DFT results

Within DFT-HSE06, the NiLa₃Si₃ (010) surface (Imm2, orthorhombic) (8.7 Å film) (remark: doubtful: it includes the strain energy of another functional's geometry) is found to have a surface energy γ of 1.37 J/m2.